[r2SCAN meta-GGA] monoclinic ZrO2, germanium on the zirconium site paired with an interstitial fluorine atom, in the q = -3 charge state (remark: such values missed their lab check, which had only other elements): initial-state Zr 3d binding-energy shift from the perfect crystal (one atom 2.7 Å from the defect's centre) = -0.11 eV, initial-state Zr 3d binding-energy shift from the perfect crystal (one atom 2.9 Å from the defect's centre) = -0.51 eV, initial-state Zr 3d binding-energy shift from the perfect crystal (one atom 3.9 Å from the defect's centre, the lower in value of 2 sorts there) = -0.71 eV, initial-state Zr 3d binding-energy shift from the perfect crystal (one atom 3.9 Å from the defect's centre, the higher in value of 2 sorts there) = -0.41 eV
[r2SCAN meta-GGA] ordered Hf0.5Zr0.5O2 (Pc, monoclinic), aluminum on the zirconium site paired with an interstitial hydrogen atom, ferroelectric orthorhombic phase with alternating (001) planes of Hf and Zr, q = -2 (remark: such values missed their lab check, which had only other elements): initial-state Zr 3d binding-energy shift from the perfect crystal (one atom 2.5 Å from the defect's centre) = -0.11 eV, initial-state Zr 3d binding-energy shift from the perfect crystal (one atom 2.8 Å from the defect's centre) = -0.43 eV, initial-state Zr 3d binding-energy shift from the perfect crystal (one atom 3.8 Å from the defect's centre) = -0.16 eV, initial-state Zr 3d binding-energy shift from the perfect crystal (one atom 6.2 Å from the defect's centre) = -0.42 eV